{"formula": "V2Ru3Zn", "sg": "P4/mmm", "case": "Au substituting for Ru (next to 6 Ru and 8 V), 1 in 12", "xc": "HSE06", "DOS within ~0.4 eV of EF [states/eV per atom]": 0.282}